Calculated properties

| compound | symmetry | functional | result |
|---|---|---|---|
| Ca2Cu4SeO3 | #8 | DFT (r2SCAN) | theoretical density 5.457 g cm⁻³; mean nearest-neighbour distance 2.160 angstrom; a-axis length 14.66 angstrom; b-axis lattice constant 3.246 angstrom; lattice constant c 6.257 angstrom; conventional unit cell angle β 109.5 degrees |
| CoZnSi | #11 | DFT-PBEsol | theoretical density 6.340 g cm⁻³; mean nearest-neighbour distance 2.302 angstrom; a-axis length 4.516 angstrom; b-axis lattice constant 3.816 angstrom; lattice constant c 4.905 angstrom; conventional unit cell angle β 109.2 degrees |
| CsRbCa2As2 | #99 | DFT (r2SCAN) | theoretical density 3.421 g cm⁻³; mean nearest-neighbour distance 3.193 angstrom; a-axis length 5.173 angstrom; lattice constant c 8.133 angstrom; average of the 4 shortest interatomic distances from the As site 2.973 angstrom |
| Zr2TaN3 | #71 | DFT (r2SCAN) | theoretical density 9.743 g cm⁻³; mean nearest-neighbour distance 2.238 angstrom; a-axis length 3.189 angstrom; b-axis lattice constant 4.521 angstrom; lattice constant c 9.586 angstrom; average of the 6 shortest interatomic distances from the Ta site 2.237 angstrom |